Simulation summary

Crystal	Space group	System	Method	Remark	Result
monoclinic YCu2Ga3(11-3) slab	C2/m	-	the study of adsorption in HSE06+D4 (starting from r2SCAN+rVV10's structures)	-	hydrogen adsorption energy E_ads at the HSE06-D4 level -0.49 eV
YCu4Ge2	P42/mnm	(211) surface	the study of adsorption in HSE06+D4 (starting from r2SCAN's structures)	-	hydrogen adsorption energy E_ads at the HSE06-D4 level -0.46 eV; E_ads of CO (HSE06+D4) -0.83 eV; HSE06-D4 adsorption energy of H relative to that of CO 0.38 eV
rhombohedral Ca4IrO6(11-20) slab	R-3c	-	the study of adsorption in HSE06+D4 (starting from r2SCAN's structures)	-	hydrogen adsorption energy E_ads at the HSE06-D4 level -1.15 eV
vysotskite (PdS)	P42/m	(121)-oriented surface	the study of adsorption in HSE06+D4 (starting from r2SCAN's structures)	at this coverage	hydrogen adsorption energy E_ads at the HSE06-D4 level -0.49 eV